Computed values

In experiments on KNiF3 (Pm-3m), the ordered moment is 1.9 μB (perovskite, for Ni, neutron diffraction). We ran DFT (PBE) on cubic perovskite potassium trifluoronickelate and found that its largest spin moment on one atom is 1.601 μB.